Computed values

1. RuPS in No. 14: DFT (PBE) net magnetization 0.00 Bohr magnetons per atom
2. lanthanum tantalum nitride LaTaN3 in No. 55: r2SCAN meta-GGA net magnetization 0.00 Bohr magnetons per atom
3. SrFe2O4 in Cm: r2SCAN meta-GGA net magnetization 0.00 Bohr magnetons per atom
4. KTa(PO4)2 in P-3: r2SCAN meta-GGA net magnetization 0.00 Bohr magnetons per atom